Formula & Case & Functional & Remark & Result \\
\hline
O-deficient site (V_O) with added F close to the a-Al2O3/a-InGaZn4O7 interface & in the amorphous Al2O3, 0.4 Å away from interface 2 & DFT-HSE06 & one site in one model & net spin moment (charge state +1) 0.00 μB; length of the F atom's shortest bond, to Al (charge state +1) 1.743 Å; intrinsic atomic orbital (IAO) charge of the F atom (charge state +1) -0.53 e \\
Si dangling bond (backed by two Si and one O) with added OH near the interface of La-doped HfO2/SiO2 on Si(001) & d = 0.4 Å into Si, interface 4: lower Si(001)/SiO2 & DFT-HSE06 & one site in one model & net spin moment (charge state 0) 0.00 μB \\